Simulation summary

According to r2SCAN+rVV10, the band of the Ge-N stretch of NH2 bonded to Ge (mixed with the wag of NH2 bonded to Ge; one mode per cell) at the reacting site after the step NH3(g) → NH2* + H* (at the two atoms of one dimer (bare Ge and bare Ge)) on (001) face of silicon (2×1 structure, rest of the surface covered with H) (2.4 nm² surface cell) (remark: the product may have lower forms) has a mean length of the stretching bonds of 1.862 Å, a Cartesian force constant between the bond's two atoms (along the bond) of 16.0 eV/Å² and a share of the named motion in the band of 64 %.
At the LAK on r2SCAN geometries level, an O atom (bonded to 3 Ga at 1.87 to 1.91 Å) in a-InGaO (In:Ga = 1:2) (quenched sample no. 5, free of defects) (remark: such values missed their lab check; a learned potential made the glass) shows a quadrupole coupling C_Q of ¹⁷O of 5.52 MHz.
According to r2SCAN+rVV10//rev-vdW-DF2, solid HgI2 (layered structure, space group P42/nmc, 8 formula units per primitive cell) (remark: the same calculation in rev-vdW-DF2 missed its lab check on differences between like compounds; melting and decomposition are ignored) has a log10 of the vapor pressure in Pa (25 °C) of -2.1, a log10 of the vapor pressure in Pa (100 °C) of 0.9, a log10 of the vapor pressure in Pa (150 °C) of 2.3, a log10 of the vapor pressure in Pa (200 °C) of 3.4 and a sublimation temperature at a vapor pressure of 1 Torr of 416 K.
According to DD-RSH-CAM, Re on Ca's site in CaF2 (Fm-3m) (remark: spin-orbit coupling matters here, and is left out; less sure for a partly filled d or f shell; a charge may not be stable; an unsure finite-size correction; the host's gap may be too wide) has a transition level above valence band (-4/-5) of 13.09 eV and a transition level below conduction band (-4/-5) of 0.25 eV.
According to HSE06-D3(BJ)//r2SCAN+rVV10, the etch step (*O)3Si(NH2) + HF(g) + H2O(g) → (*O)3SiF + H2O(g) + NH3(g) (HF replacing NH2, with H2O as the proton's relay) on low-cristobalite SiO2(101) with 4.9 NH2 per square nanometre (cell area 1.63 nm²) (remark: r2SCAN+rVV10 missed its lab check on barriers; the surface is metastable, as it has a lower form) has an activation barrier (from the adsorbed state) of 0.86 eV, a transition-state energy (relative to the separated reactants) of -0.42 eV, a reverse barrier (from the adsorbed products) of 1.04 eV and an overall barrier (largest rise from any state to a later one, desorption included) of 0.86 eV.
At the optB88-vdW//rev-vdW-DF2 level, the reaction Co(iPr-amd)2* → Co(iPr-amd)* + iPr-amd* on Si-terminated CoSi2(111) precovered with 6.1 H per nm² (1.49 nm² cell, iPr-amd: N,N'-diisopropylacetamidinate) (remark: the same calculation in rev-vdW-DF2 missed its lab check on clean surfaces' barriers; the barrier may be far too high, as the path may not begin at the reactant's lowest pose; a lower path may have been missed; any barrier to entering the layer is left out) shows an energy of the transition state relative to the gas-phase reactant of -1.57 eV.
At the DFT-r2SCAN level, an O atom (bonded to 2 In and 1 Ga; 2.53 Å from the defect) at interstitial H (charge -1; as a hydroxyl; nearest metals In at 2.6 Å, In at 2.6 Å, In at 2.8 Å, In at 2.9 Å and In at 3.3 Å) in amorphous In-Ga oxide (In:Ga = 2:1) (remark: such values missed their lab check; a learned potential made the glass; metals trap two of the electrons, and in HSE06 such forms are almost never as stable as charge +1) shows a quadrupole coupling C_Q of ¹⁷O of 4.31 MHz and a field-gradient asymmetry η of 0.48.
According to DFT-PBEsol, the band of the bend of OH bonded to Si (3 modes per cell) at the reacting site before the step O-H* + HfCl4 → O-HfCl3* + HCl on β-Si3N4(0001) with OH and NH coverages of 6.0 and 6.0 nm⁻² (1.5 nm² surface cell) (remark: such values missed their lab check in r2SCAN+rVV10) has a harmonic wavenumber (intensity-weighted mean) of 1039 cm-1.